{"formula": "CuK2Br2Cl", "sg": "Cmcm", "xc": "r²SCAN+rVV10", "calculated VBM–CBM gap [eV]": 2.00}
{"formula": "CaAg3Al5", "sg": "Cmcm", "xc": "DFT-r2SCAN", "calculated VBM–CBM gap [eV]": 0.00}
{"formula": "Sn3LaS6", "sg": "P21/m", "xc": "DFT-HSE06", "calculated VBM–CBM gap [eV]": 0.00}
{"formula": "Ba3Al2Bi4", "sg": "C2/c", "xc": "DFT-HSE06", "calculated VBM–CBM gap [eV]": 0.78}